Calculated properties

Task: estimate the HSE06 with spin-orbit coupling result for eulytine-type bismuth germanate.
Answer: difference between the direct and fundamental band gaps (HSE06+SOC) 0.05 eV and spin–orbit lowering of the HSE06 gap Eg 0.48 eV

Q: What does HSE06 with spin-orbit coupling give for monoclinic SrBiO3?
A: The difference between the direct and fundamental band gaps (HSE06+SOC) is 0.85 eV and the spin–orbit lowering of the HSE06 gap Eg is 0.14 eV.

Q: What does HSE06 with spin-orbit coupling give for InGe2SbTe5 (space group P3m1)?
A: The difference between the direct and fundamental band gaps (HSE06+SOC) is 0.17 eV and the spin–orbit lowering of the HSE06 gap Eg is 0.16 eV.

Task: estimate the HSE06 with spin-orbit coupling result for KBi2CuS4 (space group Cmc2_1).
Answer: difference between the direct and fundamental band gaps (HSE06+SOC) 0.00 eV and spin–orbit lowering of the HSE06 gap Eg 0.78 eV